Calculated properties

hybrid DFT (HSE06) gives a complex of F replacing O and F replacing O (F_O–F_O) in monoclinic HfO₂ in P2₁/c (charge -1, spin 1/2, on the O site with 3 Hf at a mean 2.08 Å and the O site with 3 Hf at a mean 2.08 Å, about C1 symmetry, nucleus: Hf with 6 O at 2.03 to 2.39 Å and 1 F at 2.33 Å, 3.56 Å from the atom with the most spin) (remark: hardly checked against measurements for such a metal; the orbital term is left out, and may be large; the isotropic part lacks core polarization) a ¹⁷⁷Hf A-tensor eigenvalue of smallest magnitude of -32.6 MHz, a hafnium-177 hyperfine interaction tensor eigenvalue with the middle absolute value of -33.8 MHz and a hafnium-177 hyperfine interaction tensor eigenvalue farthest from zero of -37.3 MHz.